Computed values

Q: What does hybrid DFT (HSE06) give for an N vacancy near the SiO2/Si3N4 interface (within a-Si3N4, 5.8 Å beyond interface 1, first shell of 3 Si) (remark: one site in one model; shallow levels aren't counted; includes a wider rearrangement of the stack; probably a metastable form)?
A: The stable charge with the Fermi level at the VBM of amorphous Si3N4 is 3 e and the stable charge with the Fermi level at the CBM of amorphous Si3N4 is -3 e.